{"formula": "Mg₄ZnTa₃N₈", "sg": "R3̄m", "xc": "DFT (r2SCAN)", "3d-projected electron count per Zn site in the occupied bands": 10, "centroid of the occupied Zn 3d PDOS (EF = 0) [eV]": -7.19, "5d-projected electron count per Ta site in the occupied bands": 2.8, "centroid of the occupied Ta 5d PDOS (EF = 0) [eV]": -5.46, "2p-projected electron count per N site in the occupied bands": 4.5, "centroid of the occupied N 2p PDOS (EF = 0) [eV]": -4.59}
{"formula": "Mg3Au2Zn2", "sg": "Cmmm", "xc": "DFT (r2SCAN)", "interband contribution to ε2 at 3 eV": 7.6, "interband contribution to ε2 at 5 eV": 2.7}
{"formula": "Zr₂Co", "sg": "I4/mcm", "xc": "DFT (r2SCAN)", "ωp [eV]": 2.61, "√⟨v_F²⟩ [×10⁵ m/s]": 2.38, "product of resistivity and mean free path [×10⁻¹⁶ Ω m²]": 18.7, "ħω_p,min [eV]": 2.59, "largest principal plasma frequency [eV]": 2.64, "electrical resistivity times electron mean free path (ρ·λ) for transport along the best axis [×10⁻¹⁶ Ω m²]": 18.6}
{"formula": "Pd2Au2In", "sg": "C2/m", "xc": "DFT (r2SCAN)", "abs. cross section per particle volume (small sphere in water, 400–700 nm) [μm²/μm³]": 25, "abs. cross section per particle volume (small sphere in water, 700–1350 nm) [μm²/μm³]": 5.3}